Simulation summary

We ran DFT-PBE on Al3B5C in P-62m and found that its enthalpy of formation is 0.1 eV/atom.
We ran hybrid DFT (HSE06) on Y2Mg7S10 in Cm and found that its enthalpy of formation is -1.8 eV/atom.
When ZnVBrCl3 in Pmc21 is calculated with r2SCAN+U, the enthalpy of formation is -1.3 eV/atom.
As measured, RbTiCl3 (phase not stated) has a formation enthalpy of -246.6 kcal/mol, or -2.139 eV/atom. When RbTiCl3 in P63/mmc is calculated with r2SCAN+rVV10, the enthalpy of formation is -2.1 eV/atom.
We ran r2SCAN+U on NiSiO3 in R-3 and found that its enthalpy of formation is -2.3 eV/atom.
We ran DFT (r2SCAN) on YBeGa in P-6m2 (spin-unpolarized) and found that its enthalpy of formation is -0.5 eV/atom.
We ran PBE0 on B2SO6 in Fdd2 and found that its enthalpy of formation is -1.9 eV/atom.
When SrAgTeF in P4/nmm is calculated with DFT (r2SCAN), the enthalpy of formation is -2.2 eV/atom.
When CsNaH2 in P4/nmm is calculated with DFT (r2SCAN), the enthalpy of formation is -0.3 eV/atom.
When Ir2MnSb in I4/mmm is calculated with DFT (r2SCAN), the enthalpy of formation is -0.2 eV/atom.
When CeIrGe in Pnma is calculated with DFT (r2SCAN), the enthalpy of formation is -0.9 eV/atom.
We ran DFT (r2SCAN) on KHo2CuSe4 in Cmcm and found that its enthalpy of formation is -1.8 eV/atom.
When ZnMn3Te4 in I-42m is calculated with r2SCAN+rVV10, the enthalpy of formation is -0.5 eV/atom.
As measured, Eu2O3 (cubic D5_3, Ia-3) has a formation enthalpy of -1662.7 kJ/mol (298.15 K). We ran DFT (r2SCAN) on Eu2O3 in R-3c and found that its enthalpy of formation is -3.1 eV/atom.
When V2O2(OH)3 in Cm is calculated with r2SCAN+U+rVV10, the enthalpy of formation is -1.9 eV/atom.
When CaPd4Cd3 in I4/mmm is calculated with DFT (r2SCAN), the enthalpy of formation is -0.5 eV/atom.
When Zr4CdTl in I41/amd is calculated with r2SCAN+rVV10, the enthalpy of formation is -0.1 eV/atom.
We ran DFT (r2SCAN) on Co2CuGe2 in Pmma and found that its enthalpy of formation is -0.1 eV/atom.
When LiLaBi2 in P4/nmm is calculated with DFT-PBE, the enthalpy of formation is -0.8 eV/atom.
When ZnCr2TeSe3 in R-3m is calculated with DFT (r2SCAN), the enthalpy of formation is -0.8 eV/atom.
We ran HSEsol on BaEr2Se4 in Pnma and found that its enthalpy of formation is -2.3 eV/atom.
When MgGe2F6 in C2/c is calculated with DFT (r2SCAN), the enthalpy of formation is -2.7 eV/atom.
We ran DFT (r2SCAN) on VCoAs2 in P-3m1 and found that its enthalpy of formation is -0.4 eV/atom.
We ran r2SCAN+rVV10 on CuTa2S4 in P3m1 and found that its enthalpy of formation is -1.1 eV/atom.
We ran DFT (r2SCAN) on PbTi(AsO4)2 in C2/m and found that its enthalpy of formation is -1.9 eV/atom.
When WMo3O8 in P1 is calculated with DFT (r2SCAN), the enthalpy of formation is -2.1 eV/atom.
We ran DFT (r2SCAN) on SrAlGe in P63/mmc and found that its enthalpy of formation is -0.5 eV/atom.
We ran rev-vdW-DF2 on K2PtTe2 in Immm and found that its enthalpy of formation is -0.8 eV/atom.
We ran DFT (r2SCAN) on YBeAl in P63/mmc and found that its enthalpy of formation is -0.3 eV/atom.
We ran DFT (r2SCAN) on CaNiRh in P4122 and found that its enthalpy of formation is -0.3 eV/atom.
When Cu2CdO2 in I41/amd is calculated with DFT (r2SCAN), the enthalpy of formation is -0.7 eV/atom.
In the lab, Sb2O4 (phase not stated) shows a formation enthalpy of -908.12 kJ/mol, or -1.5687 eV/atom (298 K). We ran DFT-PBE on SbO2 in Pmmn and found that its enthalpy of formation is -1.2 eV/atom.